## β-ZrSi (Cmcm)
HSE results
remark: doubtful
avg. Fermi velocity vF: 5.727 10⁵ m/s